Relaxed structures from a DFT study of interstitial Ag at the Frank partial of interstitial type in Si (Fd-3m)

They can include metastable forms and reference structures, such as a clean host or a free molecule. Learned potentials proposed many of the starting structures, and made any amorphous part.

The defect in the dipole's cell (AgSi624, charge -3), relaxed in r2SCAN:
625
Lattice="20.0514 -20.3168 -0.0005 20.2121 20.3168 -0.0013 0 0 15.3992" pbc="T T T"
Si 25.351 -12.395 0.019
Si 18.631 -9.754 0.018
Si 14.093 -9.147 0.003
Si 20.883 -9.011 0.038
Si 14.127 -6.756 0.043
Si 25.557 6.773 0.044
Si 18.802 9.021 0.036
Si 25.592 9.164 0.002
Si 21.054 9.766 0.016
Si 14.336 12.4 0.016
Si 25.367 -10.052 0.058
Si 27.652 -9.522 0.099
Si 27.642 -7.139 0.12
Si 20.912 -6.659 0.079
Si 29.913 -6.581 0.143
Si 23.19 -5.974 0.101
Si 16.359 -5.89 0.067
Si 23.222 -3.596 0.149
Si 16.379 -3.511 0.119
Si 11.806 -2.802 0.119
Si 18.652 -2.736 0.13
Si 21.028 2.747 0.13
Si 27.872 2.841 0.133
Si 23.302 3.526 0.122
Si 16.449 3.607 0.141
Si 23.326 5.904 0.068
Si 16.493 5.983 0.099
Si 9.774 6.562 0.13
Si 18.773 6.67 0.078
Si 12.041 7.138 0.12
Si 12.033 9.519 0.104
Si 14.317 10.055 0.056
Si 29.909 -4.193 0.225
Si 25.499 -2.878 0.185
Si 18.705 -0.365 0.193
Si 20.975 0.376 0.194
Si 14.164 2.897 0.168
Si 9.759 4.165 0.177
Si 25.488 -0.459 0.294
Si 14.179 0.48 0.281
Si 11.922 -0.291 0.425
Si 27.733 0.344 0.486
Si 8.306 -1.341 1.472
Si 31.387 1.375 1.501
Si 6.019 -1.14 1.595
Si 33.724 -1.11 1.643
Si 33.67 1.153 1.598
Si 19.744 -19.147 1.748
Si 35.834 -1.948 1.73
Si 5.954 1.122 1.653
Si 3.845 1.954 1.735
Si 37.809 1.984 1.732
Si 22.095 18.344 1.729
Si 19.949 19.157 1.747
Si 17.545 -15.99 1.835
Si 6.407 -4.777 1.836
Si 8.521 -3.637 1.839
Si 33.282 4.798 1.839
Si 19.944 15.211 1.848
Si 22.141 16.001 1.831
Si 24.113 -16.062 1.866
Si 19.742 -15.201 1.852
Si 26.437 -13.253 1.944
Si 13.05 -13.192 1.869
Si 19.738 -12.869 1.897
Si 15.236 -12.219 1.888
Si 21.976 -12.144 1.918
Si 15.249 -9.86 1.926
Si 10.793 -9.561 1.891
Si 17.481 -9.013 1.947
Si 10.868 -7.191 1.886
Si 33.316 -4.73 1.886
Si 35.616 -4.249 1.86
Si 31.165 3.669 1.853
Si 6.359 4.739 1.897
Si 28.815 7.211 1.889
Si 22.204 9.027 1.944
Si 28.892 9.581 1.891
Si 24.436 9.876 1.924
Si 17.711 12.153 1.914
Si 24.452 12.236 1.884
Si 19.948 12.879 1.893
Si 26.637 13.212 1.864
Si 13.246 13.258 1.937
Si 28.735 -10.442 2.028
Si 21.999 -9.808 1.96
Si 24.278 -9.183 1.985
Si 30.997 -7.507 2.049
Si 24.299 -6.82 2.022
Si 17.506 -6.65 1.989
Si 26.581 -6.2 2.045
Si 12.973 -6.011 1.971
Si 19.769 -5.882 2.008
Si 12.974 -3.582 2.035
Si 26.702 3.608 2.047
Si 19.916 5.893 2.006
Si 26.708 6.035 1.977
Si 13.105 6.204 2.046
Si 22.178 6.664 1.988
Si 15.385 6.828 2.021
Si 8.69 7.498 2.039
Si 15.408 9.191 1.983
Si 17.686 9.817 1.958
Si 10.952 10.437 2.032
Si 26.609 -3.795 2.088
Si 19.799 -3.518 2.053
Si 22.083 -2.791 2.075
Si 15.227 -2.726 2.051
Si 22.106 -0.415 2.13
Si 17.568 0.426 2.126
Si 24.451 2.741 2.056
Si 17.593 2.801 2.068
Si 10.79 3.154 2.138
Si 19.879 3.53 2.05
Si 13.068 3.801 2.084
Si 28.885 -3.146 2.158
Si 15.306 -0.334 2.179
Si 24.365 0.35 2.19
Si 28.799 -0.71 2.446
Si 10.881 0.72 2.426
Si 8.83 -0.069 3.335
Si 30.849 0.087 3.345
Si 5.046 -1.935 3.543
Si 34.646 1.945 3.546
Si 32.518 -1.585 3.558
Si 2.892 -1.163 3.643
Si 36.8 1.172 3.644
Si 7.154 1.593 3.573
Si 20.76 -18.343 3.677
Si 36.838 -1.143 3.655
Si 2.846 1.151 3.66
Si 18.926 18.352 3.671
Si 20.822 -15.999 3.772
Si 23.041 -15.263 3.794
Si 16.445 -15.222 3.765
Si 16.405 -12.898 3.808
Si 23.07 -12.948 3.839
Si 18.622 -12.096 3.826
Si 11.939 -10.221 3.818
Si 9.717 -6.538 3.801
Si 5.201 -4.225 3.752
Si 9.746 -4.152 3.788
Si 32.232 -3.871 3.812
Si 7.444 3.879 3.818
Si 29.932 4.174 3.798
Si 34.486 4.237 3.753
Si 29.965 6.558 3.805
Si 32.088 7.734 3.796
Si 27.746 10.239 3.817
Si 21.064 12.108 3.821
Si 27.808 12.601 3.795
Si 23.282 12.911 3.804
Si 16.615 12.957 3.835
Si 23.242 15.234 3.76
Si 16.642 15.272 3.788
Si 18.862 16.008 3.767
Si 25.352 -12.393 3.869
Si 25.369 -10.049 3.908
Si 18.631 -9.754 3.868
Si 14.093 -9.148 3.853
Si 20.883 -9.011 3.888
Si 14.126 -6.756 3.893
Si 20.912 -6.659 3.929
Si 16.358 -5.89 3.918
Si 23.324 5.904 3.919
Si 16.494 5.981 3.948
Si 18.773 6.669 3.927
Si 25.555 6.777 3.897
Si 18.803 9.02 3.886
Si 25.591 9.166 3.854
Si 21.054 9.766 3.865
Si 14.317 10.056 3.905
Si 14.333 12.401 3.864
Si 27.654 -9.52 3.95
Si 27.646 -7.136 3.968
Si 29.911 -6.557 3.986
Si 23.191 -5.974 3.951
Si 29.919 -4.159 4.043
Si 23.232 -3.597 3.994
Si 16.377 -3.511 3.97
Si 25.514 -2.886 4.023
Si 11.806 -2.802 3.969
Si 18.65 -2.736 3.981
Si 18.702 -0.364 4.045
Si 20.971 0.377 4.046
Si 21.027 2.748 3.98
Si 27.875 2.819 3.976
Si 14.164 2.894 4.017
Si 23.301 3.526 3.973
Si 16.448 3.606 3.99
Si 9.758 4.164 4.027
Si 9.774 6.561 3.98
Si 12.04 7.138 3.969
Si 12.033 9.52 3.953
Si 25.499 -0.468 4.136
Si 14.179 0.478 4.13
Si 11.922 -0.293 4.274
Si 27.755 0.306 4.289
Si 8.306 -1.341 5.323
Si 31.376 1.356 5.331
Si 6.019 -1.14 5.447
Si 33.663 1.15 5.445
Si 33.731 -1.113 5.479
Si 5.954 1.121 5.503
Si 19.745 -19.147 5.596
Si 35.84 -1.947 5.58
Si 3.845 1.954 5.587
Si 37.81 1.982 5.578
Si 22.094 18.344 5.574
Si 19.948 19.157 5.588
Si 24.113 -16.062 5.716
Si 17.545 -15.99 5.683
Si 19.742 -15.201 5.701
Si 13.047 -13.196 5.717
Si 19.738 -12.869 5.746
Si 15.234 -12.221 5.737
Si 10.793 -9.562 5.741
Si 10.868 -7.191 5.737
Si 6.406 -4.776 5.687
Si 33.322 -4.733 5.737
Si 35.62 -4.248 5.711
Si 8.521 -3.637 5.69
Si 31.162 3.653 5.695
Si 6.36 4.739 5.746
Si 33.278 4.792 5.685
Si 28.815 7.209 5.739
Si 28.892 9.58 5.741
Si 24.451 12.237 5.735
Si 19.948 12.879 5.741
Si 26.637 13.213 5.715
Si 19.946 15.211 5.694
Si 22.143 16.001 5.678
Si 26.438 -13.252 5.793
Si 21.976 -12.144 5.767
Si 15.248 -9.861 5.775
Si 22 -9.808 5.81
Si 24.278 -9.183 5.836
Si 17.481 -9.013 5.796
Si 17.506 -6.651 5.839
Si 12.973 -6.011 5.821
Si 26.71 6.029 5.823
Si 22.177 6.665 5.839
Si 22.204 9.027 5.795
Si 15.41 9.189 5.83
Si 17.687 9.816 5.807
Si 24.435 9.879 5.775
Si 17.712 12.153 5.762
Si 13.248 13.257 5.789
Si 28.736 -10.443 5.878
Si 30.996 -7.498 5.892
Si 24.3 -6.82 5.872
Si 26.582 -6.201 5.896
Si 19.769 -5.882 5.858
Si 26.614 -3.797 5.936
Si 12.973 -3.582 5.885
Si 19.802 -3.519 5.901
Si 22.088 -2.791 5.921
Si 15.225 -2.725 5.902
Si 24.454 2.737 5.904
Si 17.592 2.801 5.919
Si 19.877 3.53 5.9
Si 26.707 3.599 5.89
Si 13.068 3.799 5.931
Si 19.915 5.894 5.856
Si 13.106 6.2 5.894
Si 15.385 6.826 5.868
Si 8.691 7.498 5.889
Si 10.951 10.443 5.878
Si 28.891 -3.149 6.002
Si 22.112 -0.416 5.976
Si 15.304 -0.334 6.03
Si 24.374 0.345 6.033
Si 17.565 0.426 5.976
Si 10.79 3.153 5.987
Si 28.793 -0.712 6.288
Si 10.881 0.719 6.275
Si 8.831 -0.069 7.186
Si 30.845 0.076 7.185
Si 5.042 -1.934 7.392
Si 32.516 -1.593 7.384
Si 7.155 1.593 7.423
Si 34.649 1.952 7.385
Si 20.757 -18.344 7.527
Si 2.886 -1.164 7.491
Si 36.855 -1.142 7.497
Si 2.843 1.151 7.51
Si 36.801 1.173 7.492
Si 18.939 18.351 7.517
Si 20.821 -16 7.621
Si 23.04 -15.263 7.644
Si 16.446 -15.221 7.614
Si 5.199 -4.224 7.602
Si 9.746 -4.152 7.638
Si 29.935 4.166 7.643
Si 34.487 4.242 7.599
Si 32.088 7.731 7.646
Si 27.808 12.601 7.645
Si 23.24 15.235 7.611
Si 16.651 15.269 7.633
Si 18.869 16.008 7.614
Si 16.405 -12.897 7.658
Si 23.07 -12.948 7.689
Si 25.352 -12.394 7.718
Si 18.623 -12.096 7.675
Si 11.939 -10.223 7.667
Si 18.631 -9.754 7.717
Si 14.092 -9.148 7.703
Si 20.883 -9.011 7.738
Si 14.126 -6.757 7.742
Si 9.717 -6.538 7.651
Si 32.234 -3.877 7.658
Si 7.445 3.879 7.668
Si 29.967 6.553 7.653
Si 25.556 6.773 7.743
Si 18.802 9.021 7.736
Si 25.592 9.164 7.702
Si 21.054 9.767 7.716
Si 27.745 10.239 7.666
Si 21.063 12.109 7.671
Si 14.338 12.394 7.71
Si 23.281 12.912 7.655
Si 16.618 12.954 7.683
Si 25.369 -10.05 7.758
Si 27.656 -9.523 7.8
Si 27.647 -7.14 7.817
Si 20.913 -6.659 7.779
Si 29.914 -6.564 7.835
Si 23.192 -5.974 7.801
Si 16.358 -5.89 7.767
Si 23.232 -3.598 7.842
Si 16.378 -3.511 7.819
Si 11.805 -2.802 7.82
Si 18.651 -2.736 7.828
Si 21.028 2.747 7.829
Si 27.874 2.814 7.824
Si 23.302 3.524 7.82
Si 16.448 3.608 7.84
Si 23.325 5.903 7.767
Si 16.493 5.984 7.798
Si 9.775 6.559 7.829
Si 18.772 6.67 7.777
Si 12.042 7.134 7.814
Si 12.033 9.515 7.795
Si 14.318 10.05 7.753
Si 29.921 -4.164 7.89
Si 25.516 -2.889 7.87
Si 18.703 -0.365 7.892
Si 20.972 0.376 7.891
Si 14.164 2.897 7.867
Si 9.759 4.163 7.876
Si 25.5 -0.469 7.984
Si 14.178 0.479 7.981
Si 11.921 -0.291 8.125
Si 27.756 0.303 8.14
Si 8.304 -1.341 9.173
Si 31.386 1.366 9.154
Si 6.017 -1.14 9.296
Si 33.773 -1.096 9.261
Si 33.67 1.165 9.29
Si 19.74 -19.147 9.447
Si 35.864 -1.954 9.421
Si 5.954 1.122 9.353
Si 3.844 1.953 9.435
Si 37.804 1.983 9.43
Si 22.093 18.345 9.427
Si 19.946 19.157 9.441
Si 17.544 -15.99 9.533
Si 6.405 -4.776 9.537
Si 8.52 -3.637 9.54
Si 31.166 3.659 9.546
Si 33.282 4.795 9.535
Si 19.945 15.212 9.547
Si 22.141 16.002 9.53
Si 24.113 -16.062 9.566
Si 19.741 -15.202 9.551
Si 26.437 -13.253 9.642
Si 13.05 -13.194 9.567
Si 19.738 -12.869 9.596
Si 15.235 -12.22 9.587
Si 21.975 -12.144 9.617
Si 15.249 -9.86 9.625
Si 10.793 -9.562 9.59
Si 17.48 -9.013 9.646
Si 10.868 -7.191 9.586
Si 33.341 -4.749 9.565
Si 35.631 -4.253 9.555
Si 6.359 4.738 9.596
Si 28.815 7.208 9.586
Si 22.204 9.027 9.644
Si 28.892 9.579 9.59
Si 24.436 9.877 9.624
Si 17.712 12.153 9.613
Si 24.451 12.236 9.584
Si 19.948 12.88 9.592
Si 13.254 13.244 9.633
Si 26.636 13.212 9.564
Si 28.737 -10.447 9.726
Si 22 -9.808 9.659
Si 24.278 -9.184 9.685
Si 31.006 -7.521 9.73
Si 24.302 -6.821 9.722
Si 17.506 -6.651 9.688
Si 26.584 -6.202 9.741
Si 12.973 -6.011 9.671
Si 19.768 -5.883 9.707
Si 12.974 -3.582 9.735
Si 19.8 -3.519 9.749
Si 19.879 3.53 9.75
Si 26.705 3.6 9.737
Si 19.915 5.893 9.705
Si 26.709 6.028 9.671
Si 13.105 6.204 9.744
Si 22.178 6.664 9.687
Si 15.385 6.828 9.72
Si 8.691 7.497 9.737
Si 15.408 9.19 9.683
Si 17.686 9.817 9.658
Si 10.954 10.43 9.72
Si 26.613 -3.8 9.782
Si 28.889 -3.151 9.849
Si 22.084 -2.791 9.767
Si 15.227 -2.725 9.751
Si 22.108 -0.416 9.823
Si 17.568 0.427 9.825
Si 24.453 2.737 9.752
Si 17.593 2.802 9.768
Si 10.79 3.155 9.837
Si 13.068 3.802 9.783
Si 15.306 -0.333 9.879
Si 24.367 0.345 9.877
Si 28.821 -0.709 10.139
Si 10.88 0.721 10.126
Si 8.829 -0.069 11.035
Si 30.89 0.103 11.033
Si 5.042 -1.934 11.243
Si 32.654 -1.585 11.213
Si 34.638 1.945 11.248
Si 2.887 -1.163 11.343
Si 36.794 1.174 11.344
Si 7.155 1.594 11.273
Si 20.757 -18.344 11.376
Si 36.845 -1.141 11.354
Si 2.844 1.151 11.36
Si 18.931 18.353 11.37
Si 20.821 -16 11.471
Si 23.039 -15.264 11.494
Si 16.445 -15.222 11.464
Si 16.404 -12.898 11.507
Si 23.069 -12.949 11.539
Si 18.622 -12.097 11.525
Si 11.939 -10.222 11.516
Si 9.717 -6.538 11.501
Si 5.199 -4.225 11.452
Si 9.746 -4.152 11.488
Si 32.25 -3.894 11.487
Si 7.445 3.88 11.518
Si 29.934 4.167 11.493
Si 34.486 4.238 11.45
Si 29.967 6.553 11.501
Si 32.089 7.732 11.495
Si 27.746 10.238 11.515
Si 21.063 12.108 11.521
Si 27.808 12.601 11.494
Si 23.281 12.911 11.504
Si 16.618 12.956 11.534
Si 23.24 15.234 11.461
Si 16.646 15.271 11.49
Si 18.864 16.009 11.466
Si 25.351 -12.396 11.568
Si 25.369 -10.052 11.607
Si 18.631 -9.755 11.567
Si 27.656 -9.525 11.648
Si 14.092 -9.148 11.553
Si 20.882 -9.012 11.587
Si 14.126 -6.756 11.592
Si 20.911 -6.66 11.627
Si 23.191 -5.976 11.649
Si 16.358 -5.89 11.617
Si 23.326 5.903 11.617
Si 16.493 5.983 11.648
Si 18.773 6.67 11.627
Si 25.557 6.773 11.592
Si 18.802 9.021 11.586
Si 25.592 9.164 11.552
Si 12.031 9.521 11.649
Si 21.054 9.767 11.565
Si 14.316 10.056 11.605
Si 14.337 12.4 11.565
Si 27.644 -7.144 11.665
Si 29.927 -6.618 11.68
Si 29.893 -4.226 11.723
Si 23.224 -3.599 11.688
Si 16.379 -3.511 11.669
Si 25.504 -2.884 11.705
Si 11.805 -2.801 11.669
Si 18.652 -2.735 11.679
Si 18.705 -0.364 11.743
Si 20.976 0.376 11.743
Si 21.029 2.747 11.679
Si 27.869 2.817 11.672
Si 14.164 2.897 11.717
Si 23.303 3.524 11.67
Si 16.449 3.607 11.69
Si 9.759 4.165 11.727
Si 9.774 6.562 11.68
Si 12.041 7.139 11.667
Si 25.492 -0.464 11.827
Si 14.179 0.48 11.831
Si 11.922 -0.291 11.974
Si 27.743 0.307 11.977
Ag 30.673 -1.886 12.821
Si 8.305 -1.34 13.023
Si 31.378 1.377 13.044
Si 6.018 -1.14 13.146
Si 33.774 -1.105 13.199
Si 5.954 1.122 13.203
Si 33.662 1.156 13.157
Si 19.742 -19.147 13.296
Si 35.872 -1.951 13.291
Si 3.844 1.954 13.285
Si 37.806 1.982 13.279
Si 22.091 18.345 13.277
Si 19.943 19.156 13.293
Si 24.113 -16.062 13.416
Si 17.543 -15.991 13.383
Si 19.74 -15.203 13.401
Si 13.051 -13.191 13.417
Si 19.736 -12.871 13.446
Si 15.236 -12.218 13.437
Si 10.793 -9.562 13.44
Si 10.868 -7.191 13.435
Si 6.406 -4.777 13.386
Si 33.32 -4.732 13.438
Si 35.62 -4.25 13.412
Si 8.521 -3.637 13.389
Si 31.169 3.672 13.396
Si 6.359 4.739 13.446
Si 33.285 4.8 13.386
Si 28.817 7.208 13.436
Si 28.893 9.579 13.439
Si 24.451 12.236 13.434
Si 19.948 12.88 13.442
Si 26.637 13.212 13.414
Si 19.944 15.212 13.397
Si 22.141 16.001 13.38
Si 26.437 -13.252 13.492
Si 21.973 -12.147 13.467
Si 15.25 -9.859 13.474
Si 21.995 -9.812 13.508
Si 24.273 -9.191 13.535
Si 17.482 -9.013 13.495
Si 17.507 -6.65 13.537
Si 12.973 -6.011 13.52
Si 26.711 6.029 13.521
Si 22.178 6.664 13.537
Si 22.204 9.027 13.494
Si 15.408 9.191 13.532
Si 17.686 9.818 13.507
Si 24.436 9.877 13.473
Si 17.711 12.154 13.463
Si 13.252 13.257 13.49
Si 28.736 -10.442 13.577
Si 31.005 -7.514 13.6
Si 24.292 -6.83 13.571
Si 26.573 -6.222 13.588
Si 19.77 -5.882 13.557
Si 26.533 -3.821 13.635
Si 12.974 -3.582 13.584
Si 19.803 -3.518 13.6
Si 22.088 -2.79 13.62
Si 15.227 -2.725 13.601
Si 24.454 2.74 13.604
Si 17.593 2.802 13.618
Si 19.879 3.53 13.6
Si 26.706 3.601 13.588
Si 13.068 3.802 13.633
Si 19.915 5.893 13.556
Si 13.105 6.206 13.595
Si 15.385 6.828 13.57
Si 8.69 7.499 13.589
Si 10.953 10.435 13.581
Si 22.114 -0.415 13.676
Si 15.306 -0.333 13.729
Si 17.568 0.426 13.676
Si 24.376 0.35 13.731
Si 10.79 3.155 13.687
Si 28.797 -3.242 13.764
Si 28.708 -0.698 14.027
Si 10.882 0.721 13.976
Si 8.831 -0.068 14.884
Si 30.817 0.115 14.912
Si 5.042 -1.934 15.092
Si 32.515 -1.57 15.1
Si 7.155 1.594 15.122
Si 34.649 1.949 15.098
Si 20.757 -18.344 15.226
Si 2.887 -1.164 15.192
Si 36.854 -1.14 15.217
Si 2.844 1.151 15.21
Si 36.803 1.175 15.196
Si 18.937 18.352 15.227
Si 20.821 -16 15.321
Si 23.04 -15.264 15.343
Si 16.445 -15.221 15.315
Si 5.199 -4.225 15.302
Si 9.747 -4.152 15.337
Si 29.94 4.177 15.347
Si 34.486 4.24 15.303
Si 32.09 7.735 15.346
Si 27.808 12.6 15.343
Si 23.24 15.234 15.311
Si 16.644 15.27 15.34
Si 18.863 16.008 15.318
Si 16.405 -12.897 15.358
Si 23.069 -12.949 15.389
Si 18.623 -12.096 15.375
Si 11.94 -10.22 15.367
Si 9.717 -6.538 15.35
Si 32.221 -3.865 15.357
Si 7.445 3.88 15.367
Si 29.967 6.56 15.354
Si 27.746 10.238 15.365
Si 21.063 12.108 15.371
Si 23.281 12.911 15.354
Si 16.617 12.956 15.385
